Simulation summary

Calculations on Cs2AuBr7 (space group I4/mmm) with BLYP (remark: doubtful) yield a hole effective mass mh* harmonically averaged over directions of 0.982 mₑ. With r2SCAN+D3(BJ), we obtain for a two-dimensional crystal of ordered HfS0.2Se1.8 (space group Cm, No. 8) (2 ML) a hole effective mass mh* harmonically averaged over directions of 0.206 mₑ. With mTASK, we obtain for YHBrI (space group P63mc, No. 186) a hole effective mass mh* harmonically averaged over directions of 2.178 mₑ. With r2SCAN+rVV10, we obtain for SnSi2N4 (space group Pm) (remark: doubtful) a hole effective mass mh* harmonically averaged over directions of 1.677 mₑ. Calculations on a two-dimensional crystal of PoSbBr (space group P3m1, No. 156) (1-layer) with rVV10 yield a hole effective mass mh* harmonically averaged over directions of 0.859 mₑ. With DFT-LDA, we obtain for Ca2AuO2Br (space group R-3m, No. 166) (remark: doubtful) a hole effective mass mh* harmonically averaged over directions of 7.097 mₑ. With r2SCAN meta-GGA, we obtain for ordered Cs0.5Rb0.5Ag3S2 (space group C2/m, No. 12) a hole effective mass mh* harmonically averaged over directions of 0.616 mₑ, a Hill shear modulus of 7.51 GPa, a VRH Young's modulus of 18.86 GPa, a Poisson's ratio (Voigt–Reuss–Hill average) of 0.255, a longitudinal wave velocity of the polycrystalline aggregate of 2.242 km s⁻¹ and a shear sound speed (polycrystalline) of 1.285 km s⁻¹. Calculations on CsKS (space group P4/nmm, No. 129) with DFT-LDA yield a hole effective mass mh* harmonically averaged over directions of 1.772 mₑ. With mBEEF, we obtain for ordered Ga0.5Al0.5P0.5Sb0.5 (space group Cm, No. 8) a hole effective mass mh* harmonically averaged over directions of 0.256 mₑ. Calculations on Os2Sb2TeS (space group P-1) with DFT (PBEsol) yield a hole effective mass mh* harmonically averaged over directions of 0.674 mₑ and an energy relative to the composition-weighted average of OsSbTe and OsSbS in their P21/c forms of 57.18 meV per atom. With DFT (PBEsol), we obtain for CsNaPtAs2 (space group Cmcm, No. 63) a hole effective mass mh* harmonically averaged over directions of 0.414 mₑ, a Hill shear modulus of 15.12 GPa, a VRH Young's modulus of 37.89 GPa, a Poisson's ratio (Voigt–Reuss–Hill average) of 0.253 and a longitudinal wave velocity of the polycrystalline aggregate of 2.702 km s⁻¹. Calculations on YIn2GaAl3N7 (space group Cm, No. 8) with r2SCAN meta-GGA (remark: doubtful) yield a hole effective mass mh* harmonically averaged over directions of 0.748 mₑ. With r2SCAN+rVV10, we obtain for a sheet of Pb5SnSe6 (space group Amm2) (1 layer) (remark: doubtful) a hole effective mass mh* harmonically averaged over directions of 0.163 mₑ. With DFT-LDA, we obtain for Ta2SbO7F (space group Cmmm, No. 65) (remark: doubtful) a hole effective mass mh* harmonically averaged over directions of 2.207 mₑ. With r2SCAN meta-GGA, we obtain for YTaN2O (space group Pmc21, No. 26) a hole effective mass mh* harmonically averaged over directions of 0.910 mₑ, a Hill shear modulus of 73.52 GPa, a VRH Young's modulus of 194.5 GPa, a Poisson's ratio (Voigt–Reuss–Hill average) of 0.323, a longitudinal wave velocity of the polycrystalline aggregate of 5.923 km s⁻¹ and a shear sound speed (polycrystalline) of 3.031 km s⁻¹. With r2SCAN meta-GGA, we obtain for ordered Sn0.5Ge0.5Se0.125S0.125Te0.75 (space group Pm, No. 6) (remark: doubtful) a hole effective mass mh* harmonically averaged over directions of 0.049 mₑ.